Relaxed structures from a DFT study of these cases:
- an O vacancy with added F near the interface of amorphous HfO2 on amorphous SiO2 (model 2)
- an O vacancy near the interface of amorphous HfO2 on amorphous SiO2 (model 2)

They can include metastable forms and reference structures, such as a clean host or a free molecule. Learned potentials proposed many of the starting structures, and made any amorphous part.

A periodic cell (FHf40O150Si35, charge -1), relaxed in HSE06:
226
Lattice="11 0 0 0 11 0 0 0 24.807" pbc="T T T"
O 2.433 5.79 0.005
O 10.899 5.221 0.127
Hf 7.804 1.767 0.281
O 5.02 9.351 0.385
O 2.484 9.859 0.397
O 7.281 7.998 0.475
Hf 1.478 0.712 0.568
O 0.78 7.641 0.755
O 8.753 3.332 1.018
Hf 6.703 4.479 1.103
O 5.364 6.134 1.179
Hf 8.621 9.276 1.284
O 4.572 3.807 1.429
Hf 4.571 1.827 1.543
O 0.429 2.185 1.453
Hf 3.42 5.498 1.65
O 8.298 0.249 1.703
Hf 10.543 4.076 1.725
Hf 5.446 8.021 1.824
O 6.571 2.291 1.922
O 3.426 7.799 1.925
Hf 1.62 8.733 2.126
O 0.639 10.646 2.116
O 1.639 4.459 2.342
O 2.817 1.149 2.449
O 9.868 8.533 2.511
O 7.48 5.272 2.654
O 6.854 9.273 2.788
O 5.174 0.4 2.926
O 10.387 5.572 3.115
Hf 7.122 0.407 3.35
Hf 0.56 1.311 3.407
O 3.341 5.866 3.638
O 10.334 2.919 3.666
O 1.208 7.414 3.673
O 5.512 7.24 3.89
Hf 1.401 5.405 4.079
Hf 10.111 7.367 4.073
O 2.241 9.758 4.141
Hf 3.6 0.283 4.258
Hf 7.192 5.561 4.537
O 7.5 1.795 4.71
O 1.943 1.478 4.843
O 8.247 7.331 4.825
O 10.287 0.735 4.886
O 7.898 10.172 4.902
O 5.515 4.472 4.964
Hf 6.468 8.665 5.011
O 4.364 1.958 5.104
O 4.938 10.024 5.215
O 10.69 8.924 5.312
O 8.078 4.081 5.384
O 0.033 6.082 5.544
Hf 4.3 6.056 5.456
Hf 9.457 2.645 5.582
O 2.655 4.713 5.611
F 0.566 3.418 5.82
Hf 1.643 8.991 5.918
Hf 6.108 2.709 5.97
O 6.282 6.685 6.147
Hf 2.749 2.821 6.19
O 3.051 7.551 6.205
Hf 9.453 10.415 6.187
O 2.766 10.454 6.839
O 6.293 8.943 7.033
O 5.976 0.932 7.054
O 8.854 1.14 7.091
O 4.441 3.206 7.236
O 9.726 3.921 7.282
Hf 0.001 5.508 7.399
O 0.293 10.109 7.508
Hf 4.82 10.279 7.509
O 8.857 8.997 7.572
O 4.378 5.753 7.665
O 1.861 2.141 7.836
O 7.039 3.279 7.789
Hf 7.455 7.384 7.765
O 0.975 7.524 7.768
O 9.405 6.585 8.083
O 1.792 4.98 8.203
Hf 2.925 6.874 8.327
Hf 1.691 0.191 8.656
Hf 7.243 1.245 8.713
Hf 10.447 8.527 8.731
Hf 5.271 4.153 8.803
O 6.986 5.564 8.815
O 3.881 8.65 8.776
Hf 8.645 4.262 8.985
O 3.606 0.502 9.087
O 6.044 10.583 9.113
Hf 1.471 3.398 9.506
O 10.672 4.585 9.503
O 7.115 8.079 9.534
O 5.82 2.348 9.728
O 8.765 2.398 9.685
O 0.489 1.538 9.769
O 3.475 3.479 9.994
O 1.673 9.588 10.086
O 10.208 9.993 10.19
O 7.999 0.126 10.383
O 2.896 6.758 10.383
O 10.733 7.418 10.434
O 5.156 5.323 10.502
Hf 9.813 0.946 10.831
Hf 4.387 1.356 10.803
O 8.625 5.418 10.81
Hf 3.474 8.721 10.82
Hf 6.536 9.612 10.804
Hf 6.79 6.477 10.938
O 1.456 4.511 11.252
O 5.297 7.972 11.273
O 4.585 10.348 11.251
Hf 10.594 5.441 11.397
Hf 3.442 5.02 11.604
Hf 0.24 8.983 11.717
O 2.658 1.653 11.804
O 7.885 8.088 11.835
O 9.95 3.421 11.966
O 0.34 0.394 12.233
O 5.921 1.278 12.155
O 8.619 1.366 12.703
O 2.124 8.986 12.661
O 4.711 3.953 12.786
O 6.49 5.906 12.825
O 0.309 7.037 12.764
Si 1.602 1.173 12.919
O 7.224 10.154 12.898
O 9.794 9.379 13.039
Si 7.092 0.788 13.061
Si 8.907 2.972 13.086
O 7.421 3.534 13.081
O 2.733 5.996 13.245
Si 8.291 8.878 13.157
Si 6.105 4.474 13.405
O 0.332 4.899 13.778
Si 1.278 6.249 13.832
O 1.125 2.405 13.857
O 2.356 0.199 13.982
Si 2.301 9.616 14.172
O 9.648 3.07 14.529
O 7.951 8.154 14.542
O 6.879 1.078 14.62
Si 0.216 3.493 14.585
O 3.671 9.006 14.735
O 6.062 4.472 15.031
O 1.093 9.302 15.228
O 1.295 6.79 15.369
O 8.322 5.77 15.675
O 5.907 9.894 15.762
Si 6.075 0.481 15.867
Si 8.482 7.386 15.855
O 4.59 1.121 16.016
Si 4.604 8.974 16.031
O 0.698 3.828 16.083
O 9.999 7.83 16.076
Si 0.588 8.042 16.131
Si 7.133 4.768 16.186
O 5.106 7.479 16.31
O 7.691 3.394 16.82
O 2.66 2.491 17.077
O 7.577 7.791 17.142
O 6.918 0.891 17.18
O 3.8 9.495 17.326
Si 4.084 1.842 17.382
O 6.369 5.489 17.415
Si 1.356 3.34 17.461
Si 6.153 7.069 17.476
O 0.925 8.208 17.714
Si 6.852 2.401 17.774
O 5.281 2.842 17.826
O 0.193 2.521 18.255
O 1.864 4.504 18.486
O 3.903 0.784 18.589
Si 3.594 10.219 18.753
O 5.552 7.459 18.885
Si 0.834 9.003 19.143
O 7.485 2.348 19.229
O 2.091 9.993 19.226
O 10.556 9.995 19.241
O 9.629 4.277 19.541
Si 10.606 2.975 19.698
O 4.561 9.631 19.893
Si 2.048 4.381 20.106
O 8.168 10.882 20.091
Si 5.209 8.21 20.252
Si 8.167 1.463 20.377
O 9.751 1.832 20.421
O 9.015 8.418 20.436
Si 9.458 9.952 20.428
O 3.511 3.839 20.515
O 7.842 6.159 20.491
O 0.817 8.056 20.46
O 0.897 3.344 20.611
Si 9.065 5.138 20.797
O 1.836 5.784 20.825
O 4.271 7.253 21.136
O 6.55 8.467 21.082
Si 7.9 7.611 21.231
O 10.274 6.046 21.289
Si 0.7 6.756 21.427
O 5.972 4.089 21.574
O 7.358 1.851 21.713
Si 4.398 3.906 21.866
O 10.013 10.321 21.887
O 8.565 4.14 21.962
Si 7.204 3.354 22.327
O 4.279 2.407 22.532
O 3.952 5.223 22.726
Si 4.322 6.829 22.704
O 8.237 7.489 22.808
O 0.886 6.963 23.006
O 3.947 10.682 23.147
O 5.798 6.942 23.308
Si 10.013 10.789 23.432
O 3.49 8.023 23.452
Si 4.313 1.198 23.596
O 8.918 0.936 23.731
O 0.467 0.389 23.76
O 6.912 3.213 23.906
Si 7.255 6.978 23.991
Si 3.742 9.43 24.238
O 9.623 9.595 24.457
O 5.594 1.148 24.619
O 7.658 5.57 24.566
Si 0.95 6.389 24.55
O 3.195 1.647 24.718

A periodic cell (FHf40O150Si35, charge +1), relaxed in HSE06:
226
Lattice="11 0 0 0 11 0 0 0 24.807" pbc="T T T"
O 0.072 5.188 0.027
Hf 7.847 1.736 0.263
O 2.519 9.881 0.314
O 7.426 8.213 0.437
O 5.074 9.433 0.381
Hf 1.537 0.751 0.475
O 0.915 7.565 0.815
O 8.922 3.243 0.937
Hf 8.955 9.477 0.874
Hf 6.805 4.501 1.111
O 5.518 6.17 1.269
O 0.539 2.212 1.437
Hf 4.645 1.861 1.519
O 4.655 3.834 1.454
Hf 10.66 4.115 1.629
Hf 3.54 5.54 1.667
O 8.3 0.218 1.764
O 6.669 2.324 1.821
Hf 5.539 8.124 1.802
O 3.544 7.884 1.965
O 0.621 10.641 1.961
Hf 1.724 8.784 2.072
O 1.727 4.531 2.287
O 2.859 1.101 2.408
O 9.73 8.605 2.393
O 7.585 5.009 2.803
O 10.452 5.657 2.972
O 6.539 9.392 3.027
O 5.245 0.644 3.07
Hf 0.575 1.278 3.315
Hf 7.191 0.4 3.416
O 10.508 2.987 3.688
O 3.371 5.93 3.659
O 1.21 7.527 3.686
O 5.65 7.086 3.918
Hf 10.078 7.438 3.927
Hf 1.399 5.494 3.998
O 2.173 9.843 4.082
Hf 3.577 0.316 4.242
Hf 7.16 5.693 4.544
O 10.125 0.682 4.645
O 7.51 2.02 4.716
O 1.854 1.495 4.829
O 8.248 7.396 4.778
O 7.793 10.241 5.022
O 5.623 4.456 5.096
Hf 6.368 8.712 5.053
O 4.24 1.952 5.192
O 10.648 8.946 5.257
O 4.788 9.993 5.269
Hf 9.448 2.508 5.421
O 2.557 4.672 5.539
Hf 4.28 5.999 5.494
O 10.985 6.075 5.451
O 8.439 4.388 5.703
Hf 1.616 8.957 5.818
Hf 5.947 2.617 6.062
Hf 2.619 2.816 6.211
F 0.337 3.364 6.206
O 6.248 6.745 6.214
O 3.015 7.513 6.173
Hf 9.459 10.403 6.193
O 9.19 4.297 6.91
O 2.662 10.386 6.87
O 9.013 1.218 6.983
O 5.964 0.865 7.088
O 6.217 8.998 7.1
O 4.322 3.195 7.271
Hf 10.953 5.626 7.341
O 0.207 10.096 7.497
O 8.778 9.075 7.588
Hf 4.694 10.24 7.587
O 4.304 5.735 7.663
O 0.901 7.508 7.721
O 6.929 3.273 7.799
Hf 7.382 7.458 7.822
O 1.821 2.08 7.859
O 1.721 5.005 8.143
O 9.357 6.691 8.076
Hf 2.855 6.872 8.321
Hf 1.592 0.145 8.673
Hf 10.377 8.536 8.736
Hf 7.115 1.245 8.806
Hf 5.161 4.17 8.829
O 6.885 5.599 8.836
O 3.833 8.625 8.795
Hf 8.491 4.272 9.024
O 3.508 0.464 9.101
O 10.51 4.438 9.158
O 5.881 10.64 9.241
Hf 1.365 3.388 9.42
O 7.043 8.13 9.593
O 8.665 2.39 9.662
O 0.398 1.528 9.753
O 5.721 2.359 9.759
O 3.366 3.512 9.96
O 1.603 9.524 10.068
O 10.151 9.977 10.198
O 7.948 0.099 10.37
O 2.835 6.715 10.36
O 10.687 7.384 10.422
O 5.082 5.317 10.534
Hf 9.752 0.927 10.831
Hf 4.316 1.275 10.817
O 8.576 5.41 10.758
Hf 3.388 8.663 10.865
Hf 6.442 9.627 10.9
Hf 6.712 6.492 10.976
O 1.296 4.553 11.121
O 5.226 7.955 11.313
O 4.447 10.301 11.333
Hf 10.535 5.47 11.424
Hf 3.365 4.962 11.582
Hf 0.181 8.974 11.732
O 2.604 1.661 11.791
O 9.874 3.436 11.917
O 7.822 8.073 11.879
O 5.912 1.173 12.106
O 0.306 0.351 12.197
O 8.595 1.352 12.688
O 2.068 8.942 12.671
O 4.649 3.949 12.794
O 6.466 5.873 12.837
O 0.209 7.019 12.764
Si 1.549 1.149 12.904
O 7.199 10.141 12.946
O 7.347 3.484 13.016
O 9.751 9.37 13.049
Si 7.07 0.779 13.082
Si 8.852 2.971 13.058
O 2.64 5.972 13.182
Si 8.255 8.857 13.2
Si 6.059 4.441 13.415
O 0.267 4.88 13.717
O 1.044 2.384 13.815
Si 1.21 6.233 13.822
O 2.316 0.18 13.953
Si 2.284 9.601 14.179
O 9.588 3.086 14.499
O 6.862 1.12 14.624
Si 0.163 3.484 14.562
O 7.94 8.126 14.576
O 3.671 9.024 14.728
O 6.077 4.414 15.036
O 1.083 9.28 15.232
O 1.261 6.764 15.348
O 8.314 5.751 15.695
O 5.921 9.921 15.745
Si 6.081 0.508 15.889
Si 8.482 7.364 15.89
O 4.596 1.139 16.025
O 0.703 3.847 16.029
Si 4.617 9.002 16.024
O 9.998 7.814 16.102
Si 0.585 8.021 16.141
Si 7.122 4.753 16.21
O 5.113 7.506 16.303
O 7.696 3.407 16.891
O 2.661 2.502 17.041
O 6.92 0.913 17.207
O 7.582 7.779 17.171
O 3.829 9.528 17.323
Si 4.082 1.863 17.385
Si 1.375 3.378 17.417
O 6.326 5.494 17.403
Si 6.143 7.077 17.478
O 0.97 8.176 17.709
Si 6.839 2.414 17.831
O 5.272 2.863 17.843
O 0.199 2.586 18.212
O 1.915 4.537 18.434
O 3.904 0.812 18.599
Si 3.618 10.243 18.754
O 5.566 7.479 18.893
Si 0.871 9.007 19.116
O 2.111 10.01 19.209
O 10.577 9.988 19.156
O 7.424 2.359 19.316
O 9.675 4.336 19.557
Si 10.655 3.031 19.67
O 4.578 9.65 19.902
Si 2.115 4.416 20.054
O 8.207 10.92 20.084
Si 5.254 8.242 20.256
Si 8.225 1.494 20.4
O 9.799 1.877 20.373
Si 9.507 9.991 20.36
O 3.582 3.881 20.476
O 7.904 6.204 20.522
O 0.86 8.099 20.461
O 9.072 8.462 20.458
O 0.963 3.381 20.565
Si 9.142 5.198 20.82
O 1.907 5.821 20.772
O 6.597 8.51 21.089
O 4.367 7.26 21.167
Si 7.95 7.661 21.24
O 10.353 6.092 21.33
Si 0.791 6.788 21.414
O 6.064 4.063 21.551
O 7.565 1.868 21.839
Si 4.476 3.922 21.819
O 10.123 10.436 21.783
O 8.648 4.214 22.004
Si 7.303 3.404 22.348
O 4.341 2.424 22.488
O 4.064 5.224 22.714
Si 4.433 6.828 22.723
O 8.303 7.552 22.821
O 1.047 6.987 22.992
O 4.016 10.715 23.11
O 5.895 6.919 23.395
Si 10.199 10.675 23.355
O 3.608 8.039 23.461
Si 4.381 1.231 23.554
O 0.438 0.644 23.685
O 7.019 3.293 23.94
O 8.826 0.286 24.043
Si 7.367 7.058 24.041
Si 3.818 9.468 24.193
O 10.275 9.325 24.254
Si 1.112 6.388 24.515
O 5.662 1.191 24.582
O 3.271 1.676 24.693
O 7.831 5.711 24.731
O 2.612 5.83 24.803

A periodic cell (FHf40O150Si35, net moment 1 μB), relaxed in HSE06:
226
Lattice="11 0 0 0 11 0 0 0 24.807" pbc="T T T"
O 2.499 5.828 0
O 10.972 5.212 0.08
Hf 7.84 1.795 0.258
O 5.044 9.399 0.398
O 2.508 9.867 0.376
Hf 1.512 0.722 0.524
O 7.301 8.049 0.474
O 0.807 7.634 0.752
O 8.797 3.353 1.02
Hf 6.758 4.507 1.101
O 5.427 6.159 1.202
Hf 8.654 9.319 1.275
O 0.466 2.194 1.433
O 4.627 3.822 1.429
Hf 4.611 1.845 1.541
Hf 3.479 5.522 1.64
O 8.342 0.289 1.706
Hf 10.605 4.099 1.681
Hf 5.488 8.063 1.817
O 6.621 2.293 1.929
O 3.466 7.825 1.935
Hf 1.646 8.749 2.095
O 0.655 10.648 2.058
O 1.698 4.489 2.307
O 2.846 1.144 2.44
O 9.878 8.548 2.51
O 7.521 5.234 2.708
O 6.857 9.341 2.8
O 5.218 0.473 2.988
O 10.449 5.613 3.053
Hf 7.171 0.507 3.343
Hf 0.573 1.296 3.361
O 3.39 5.881 3.644
O 10.443 2.963 3.681
O 1.232 7.462 3.7
O 5.593 7.225 3.882
Hf 1.429 5.443 4.032
Hf 10.121 7.37 4.056
O 2.21 9.793 4.116
Hf 3.583 0.289 4.242
Hf 7.195 5.667 4.543
O 7.526 1.992 4.713
O 10.222 0.714 4.778
O 1.903 1.469 4.839
O 8.256 7.412 4.83
O 7.836 10.281 4.934
O 5.615 4.474 5.044
Hf 6.444 8.732 5.01
O 4.298 1.956 5.131
O 4.861 9.995 5.223
O 10.676 8.922 5.316
O 8.447 4.358 5.389
Hf 9.47 2.604 5.513
Hf 4.301 6.032 5.476
O 0.056 6.056 5.52
O 2.622 4.677 5.571
Hf 1.639 8.973 5.87
Hf 5.99 2.645 6.024
F 0.488 3.308 6.043
Hf 2.673 2.804 6.203
O 6.259 6.736 6.165
O 3.042 7.527 6.193
Hf 9.45 10.424 6.18
O 2.723 10.421 6.854
O 6.282 8.989 7.041
O 5.967 0.888 7.051
O 8.898 1.173 7.055
O 9.506 4.069 7.163
O 4.373 3.193 7.256
Hf 10.984 5.586 7.4
O 0.255 10.12 7.505
Hf 4.762 10.25 7.547
O 8.821 9.051 7.579
O 4.345 5.738 7.657
O 6.989 3.288 7.756
Hf 7.427 7.433 7.777
O 0.949 7.52 7.756
O 1.862 2.111 7.874
O 9.386 6.657 8.081
O 1.759 4.988 8.187
Hf 2.901 6.874 8.328
Hf 1.653 0.169 8.667
Hf 7.215 1.238 8.724
Hf 10.417 8.551 8.73
Hf 5.225 4.162 8.809
O 6.941 5.585 8.817
O 3.873 8.635 8.78
Hf 8.564 4.277 9.015
O 3.578 0.477 9.081
O 5.987 10.611 9.154
O 10.606 4.536 9.397
Hf 1.441 3.387 9.489
O 7.075 8.106 9.546
O 5.797 2.353 9.713
O 8.725 2.403 9.662
O 0.447 1.536 9.763
O 3.445 3.485 9.984
O 1.648 9.561 10.072
O 10.186 9.988 10.198
O 7.985 0.122 10.361
O 2.872 6.746 10.373
O 10.718 7.407 10.417
O 5.124 5.327 10.505
Hf 9.79 0.944 10.833
Hf 4.367 1.335 10.791
O 8.599 5.426 10.79
Hf 3.439 8.703 10.845
Hf 6.498 9.627 10.835
Hf 6.753 6.492 10.949
O 1.404 4.528 11.205
O 5.267 7.972 11.289
O 4.531 10.337 11.273
Hf 10.575 5.45 11.378
Hf 3.416 5.002 11.601
Hf 0.214 8.973 11.724
O 2.632 1.654 11.774
O 7.857 8.091 11.84
O 9.92 3.429 11.934
O 5.924 1.245 12.112
O 0.327 0.375 12.216
O 8.607 1.367 12.69
O 0.271 7.019 12.747
O 2.102 8.967 12.658
O 4.691 3.948 12.78
O 6.47 5.899 12.82
Si 1.586 1.164 12.902
O 7.216 10.157 12.904
O 9.775 9.369 13.041
Si 7.08 0.792 13.06
Si 8.889 2.978 13.069
O 7.398 3.526 13.051
O 2.699 5.991 13.22
Si 8.272 8.873 13.167
Si 6.087 4.466 13.404
O 1.102 2.397 13.831
O 0.313 4.888 13.757
Si 1.249 6.241 13.824
O 2.354 0.192 13.952
Si 2.294 9.612 14.169
O 9.632 3.071 14.508
O 7.93 8.146 14.544
O 6.855 1.102 14.608
Si 0.202 3.485 14.575
O 3.665 9.005 14.728
O 6.06 4.458 15.026
O 1.082 9.305 15.216
O 1.274 6.792 15.351
O 8.313 5.768 15.67
O 5.904 9.905 15.74
Si 6.066 0.492 15.864
Si 8.472 7.383 15.858
O 4.581 1.126 16.012
Si 4.605 8.983 16.024
O 0.697 3.821 16.065
O 9.988 7.836 16.064
Si 0.575 8.047 16.125
Si 7.125 4.767 16.187
O 5.105 7.488 16.305
O 7.69 3.398 16.824
O 2.649 2.48 17.072
O 7.574 7.79 17.146
O 6.914 0.899 17.173
O 3.808 9.507 17.319
Si 4.08 1.847 17.381
O 6.354 5.491 17.407
Si 1.352 3.341 17.452
Si 6.147 7.072 17.474
O 0.92 8.216 17.702
Si 6.846 2.406 17.777
O 5.276 2.851 17.818
O 0.181 2.538 18.247
O 1.874 4.507 18.468
O 3.916 0.791 18.592
Si 3.597 10.229 18.748
O 5.555 7.466 18.886
Si 0.834 9.02 19.128
O 7.472 2.356 19.235
O 2.088 10.013 19.204
O 10.554 10.012 19.225
O 9.64 4.301 19.549
Si 10.611 2.993 19.697
O 4.55 9.632 19.895
Si 2.061 4.39 20.088
O 8.169 10.902 20.102
Si 5.215 8.219 20.251
Si 8.169 1.483 20.383
O 9.752 1.854 20.423
O 0.827 8.077 20.447
O 9.019 8.436 20.424
Si 9.462 9.97 20.415
O 3.524 3.851 20.507
O 7.856 6.178 20.502
O 0.911 3.356 20.6
Si 9.085 5.164 20.805
O 1.85 5.799 20.796
O 4.293 7.252 21.143
O 6.553 8.483 21.086
Si 7.908 7.634 21.228
O 10.293 6.072 21.303
Si 0.725 6.774 21.41
O 5.991 4.116 21.572
O 7.375 1.88 21.73
Si 4.415 3.923 21.852
O 10.028 10.33 21.874
O 8.586 4.171 21.976
Si 7.223 3.389 22.328
O 4.311 2.425 22.526
O 3.967 5.23 22.725
Si 4.355 6.831 22.707
O 8.255 7.527 22.808
O 0.944 6.985 22.988
O 3.989 10.705 23.143
O 5.831 6.919 23.327
Si 10.044 10.801 23.412
O 3.544 8.04 23.457
Si 4.355 1.221 23.587
O 0.501 0.408 23.724
O 8.953 0.949 23.729
O 6.943 3.266 23.918
Si 7.291 7.009 23.998
Si 3.78 9.453 24.226
Si 1.008 6.402 24.523
O 9.667 9.616 24.456
O 5.637 1.179 24.617
O 7.735 5.627 24.615
O 3.239 1.662 24.719
